AgGa2AsSe2 (I-4m2, #119) / the study of doping limits (r²SCAN+rVV10, against HSE06's band edges) / n-type doping limit below the conduction-band bottom 0.25 eV / p-type doping limit above the valence-band top 0.06 eV
BaSrTi2O6 (I4mm, #107) / DFT-r2SCAN / density 5.55 g/cm³ / energy above competing phases 10 meV/atom / cohesive energy 6.45 eV/atom
GdNiGa2(170) surface (Cmcm, #63) / DFT-r2SCAN / surface energy 1.33 J/m²
Nb2Co3Ge (P6_3/mmc, #194) / DFT-r2SCAN / volume 13.7 Å³ per atom
beta-V2O5 (P21/m), C on O's site / the study of a defect (r²SCAN+rVV10, along one configuration coordinate) / width of the defect's emission band at half its height, at 300 K 0.62 eV / defect's Huang-Rhys factor 39.0
ZrTi2Ge (Cmcm), (131) surface / DFT-r2SCAN / work function 4.26 eV
In18Mo2O30(SO6) (P-3, #147) / DFT-HSE06 / theoretical band gap 3.00 eV
RbKCl2(10-14) surface (R-3m, #166) / DFT-r2SCAN / ionization potential 6.41 eV
Mn2Ni5Ge(010) surface (Pbam, #55) / DFT-r2SCAN / surface energy 1.94 J/m²
Ti3CO3 (P21/m) / DFT-r2SCAN / bulk modulus 167 GPa
BaMnTeO6 (P312, #149) / r²SCAN+U+rVV10 / volume 14.5 Å³ per atom
La2Pd4Al3 (Cmce) / r²SCAN+rVV10 / formation energy -0.86 eV per atom
LaLu15O16Se8 (Cm), (12-1) surface / DFT-r2SCAN / surface energy 0.73 J/m²
Fe3Pd13 (P4/mmm, #123) / DFT-r2SCAN / net magnetic moment 0.91 μB per atom
CuBe31O32 (Fmm2, #42) / DFT-r2SCAN (remark: the magnetic order is undecided) / net magnetic moment 0.02 μB per atom
La4Ni3Au(001) surface (Pmm2, #25) / DFT-r2SCAN (remark: on the first side of (001), N next to La, H to La and Ni) / barrier to splitting adsorbed NH3 in r2SCAN 0.60 eV / energy of NH3's fragments side by side in r2SCAN -1.85 eV / transition-state energy for splitting NH3 in r2SCAN -0.041 eV